r2SCAN+SOC gives the (11-20) surface of HgZn2S3 [R3m] (7.8 Å film) (remark: doubtful: it includes the strain energy of another functional's geometry) a surface energy per unit area of 0.33 J/m².
HSE06 gives the (010) surface plane of K2W2O7 (potassium ditungstate) [P2_1/c, #14] (20.6 Å film) a surface energy per unit area of 0.18 J/m².
r2SCAN+SOC predicts that the (101) surface of Ta3WMo2 [P4/mmm] (12.1 Å film) (remark: doubtful: it includes the strain energy of another functional's geometry) has a surface energy per unit area of 3.39 J/m².
PBEsol gives the (100) surface plane of Cd5SSe4 [Immm, #71] (7.9 Å film) a surface energy per unit area of 0.54 J/m².
HISS predicts that the (11-20) surface plane of Hg4ZnSe2Te3 [R3m, #160] (4.4 Å film) (remark: doubtful: it includes the strain energy of another functional's geometry) has a surface energy per unit area of 0.10 J/m².
rev-vdW-DF2 predicts that the (100) surface of NbW4Mo2 [Fmm2] (7.9 Å film) (remark: doubtful: it includes the strain energy of another functional's geometry) has a surface energy per unit area of 3.88 J/m².
PBEsol predicts that the (010) surface plane of zirconium tungsten molybdenum nitride ZrWMoN2 [Cc, #9] (7.8 Å film) has a surface energy per unit area of 2.62 J/m².
PBEsol predicts that the (11-20) surface plane of hafnium zirconium nitride Hf3ZrN3 [R3m, #160] (8.0 Å film) has a surface energy per unit area of 2.61 J/m².
PBEsol predicts that the (010) surface of Pd3Te2 [Ibam] (10.9 Å film) has a surface energy per unit area of 0.45 J/m².
LDA predicts that the (11-20) surface plane of LaAgPb intermetallic [P6_3mc, #186] (7.3 Å film) (remark: doubtful: it includes the strain energy of another functional's geometry) has a surface energy per unit area of 1.17 J/m².
r2SCAN predicts that the (110) surface plane of Pb2Sn2S3Se [P4mm, #99] (11.7 Å film) has a surface energy per unit area of 0.06 J/m².
HSE06 predicts that the (100) surface of YOs2Si2 [I4/mmm] (8.2 Å film) (remark: doubtful: it includes the strain energy of another functional's geometry) has a surface energy per unit area of 2.71 J/m².
HSE06 predicts that the (110) surface of ScZrP2 [P4/mmm] (5.2 Å film) (remark: doubtful: it includes the strain energy of another functional's geometry) has a surface energy per unit area of 0.84 J/m².
HISS gives the (100) surface plane of Ti5WZn2 intermetallic [I4/mmm, #139] (6.8 Å film) (remark: doubtful: it includes the strain energy of another functional's geometry) a surface energy per unit area of 2.34 J/m².
r2SCAN+SOC gives the (001) surface of rock-salt InSe [Fm-3m] (11.6 Å film) a surface energy per unit area of 0.23 J/m².
optPBE-vdW predicts that the (001) surface of TaNb3O8 [Immm] (7.0 Å film) (remark: doubtful: it includes the strain energy of another functional's geometry) has a surface energy per unit area of 1.11 J/m².
PET-OMat-S (machine-learned potential) gives the (11-20) surface plane of HgInPSe [R3m, #160] (10.5 Å film) a surface energy per unit area of 0.32 J/m².
r2SCAN predicts that the (010) surface of Au6Ag2In [C2/m] (8.3 Å film) has a surface energy per unit area of 0.96 J/m².
PBEsol+SOC predicts that the (10-10) surface of Fe2Co2PtNi [P-3m1] (3.5 Å film) has a surface energy per unit area of 2.44 J/m².
PBEsol gives the (010) surface plane of magnesium cadmium zinc sulfide Mg2CdZnS4 [Cm, #8] (4.0 Å film) a surface energy per unit area of 0.44 J/m².
HSE06 gives the (11-20) surface of Ba2PtSi [R3m] (4.3 Å film) (remark: doubtful: it includes the strain energy of another functional's geometry) a surface energy per unit area of 0.52 J/m².
HSE06 predicts that the (001) surface plane of BaCa2Sn intermetallic [Cmcm, #63] (4.5 Å film) (remark: doubtful: it includes the strain energy of another functional's geometry) has a surface energy per unit area of 0.56 J/m².
HISS predicts that the (101) surface plane of Y5NiAu4 intermetallic [P4/mmm, #123] (3.4 Å film) (remark: doubtful: it includes the strain energy of another functional's geometry) has a surface energy per unit area of 1.33 J/m².
PBEsol predicts that the (11-20) surface plane of Hf2NiCu3Ga2 intermetallic [P3m1, #156] (10.3 Å film) has a surface energy per unit area of 2.04 J/m².